Simulation summary

When the (11-20) surface of Ga3Al2PAs4 [R3m] (4.0 Å film) is calculated with PBE+D3(BJ), the electron affinity is 3.51 eV.
When the (001) facet of stishovite (SiO₂) [P4₂/mnm] (thickness t = 6.7 Å) is calculated with HSE06@PBE, the electron affinity is 3.86 eV. As measured, SiO2 (amorphous) has an electron affinity of 0.9 eV (300 K, approximate).
We ran PBE+D3(BJ) on an ultrathin sheet of Bi₄Sb₂Te₉ [C2/m] (number of layers: 2) and found that its electron affinity is 4.38 eV.
We ran DFT-PBEsol on the (010) facet of Ti₂N₂O [Cmc2₁] (thickness t = 12.0 Å) and found that its electron affinity is 2.64 eV.
When an ultrathin sheet of Hf₃S₅Te is calculated with DFT-HSE06, the electron affinity is 4.74 eV.
When the (112̄0) facet of B₂AsSb [R3m] (thickness t = 3.5 Å) is calculated with DFT-PBEsol, the electron affinity is 4.16 eV.
We ran DFT (LDA) on the (11-20) surface of MgZnO2 [P-6m2] (7.0 Å film) and found that its electron affinity is 3.29 eV.
When a neutral Se-site vacancy (site 1 of 6) in a sheet of Bi₃SbSe₆ (20 atoms per supercell) is calculated with DFT-PBEsol (remark: doubtful), the electron affinity is 4.82 eV.